C on Ga's site with added H near the interface of Si3N4 on the polar faces of GaN, depth 3.7 Å in the GaN, Ga-polar (0001) face against Si3N4, interface 1 | TASK (remark: one site in one model; the passivant doesn't stay bonded at the defect; the same calculation in HSE06 missed its lab check) | transition level above valence band of GaN (+2/0): 1.63 eV
near-interface Ga vacancy, Al2SiO5 on (0001) GaN, 0.8 Å into GaN from interface 1, Ga-face GaN (0001) / Al2SiO5, mixed 3 N, 1 O coordination | TASK (remark: one site in one model; a metastable level in HSE06; a broken-symmetry spin state; the same calculation in HSE06 missed its lab check) | transition level above valence band of GaN (+1/0): 0.40 eV | transition level above valence band of GaN (0/-1): 0.70 eV
V_N with F added near the fully strained Al0.25Ga0.75N/GaN(0001) interface, 1.6 Å into the Al0.25Ga0.75N from interface 2, the N face, (000-1), of GaN against Al0.25Ga0.75N | HISS (remark: one site in one model; a metastable level in HSE06; the same calculation in HSE06 missed its lab check) | transition level above valence band of GaN (+2/+1): 3.25 eV | transition level above valence band of GaN (+1/0): 2.77 eV
single aluminum vacancy near the interface of fully strained Al0.5Ga0.5N on (0001)-oriented GaN, 1.0 Å into Al0.5Ga0.5N from interface 2, N-face GaN (000-1) / Al0.5Ga0.5N, 4-fold N coordination | HISS (remark: one site in one model; the same calculation in HSE06 missed its lab check) | transition level above valence band of GaN (0/-1): 1.54 eV | transition level above valence band of GaN (-1/-2): 2.15 eV | transition level above valence band of GaN (-2/-3): 2.55 eV
O interstitial near the HfO2/GaN(0001) interface, interface 2: N-polar GaN (000-1) vs. amorphous HfO2, site 4.4 Å inside the HfO2, bonded to 3 Hf + 1 O when charged 0, to 4 Hf when charged -2 | r2SCAN (remark: one site in one model; includes a wider rearrangement of the stack; not converged with the cell's size; the same calculation in HSE06 missed its lab check) | transition level above valence band of GaN (0/-2): 0.45 eV
O vacancy with added H near the interface of SiO2 on the polar faces of GaN, 2.5 Å into amorphous SiO2 from interface 1 (Ga face, (0001), of GaN) | HSE06 (remark: one site in one model; a metastable level; the passivant doesn't stay bonded at the defect; the defect moves or rebonds away from this site; this method missed its lab check) | transition level above valence band of GaN (+3/+2): 2.74 eV
C on Ga's site with added H near the interface of Al2O3 on GaN(0001), 1.3 Å into the GaN from interface 1, the Ga face, (0001), of GaN against Al2O3 | r2SCAN (remark: one site in one model; a metastable level in HSE06; the passivant doesn't stay bonded at the defect; its depth differs with its charge; the same calculation in HSE06 missed its lab check) | transition level above valence band of GaN (+2/+1): 1.75 eV